{"compound": "tetragonal Au₃Ag₂", "space_group": "P4/m, tetragonal", "system": "(110) facet, 18.0 Å film", "method": "LDA", "calculated band gap Eg [eV]": 0.00}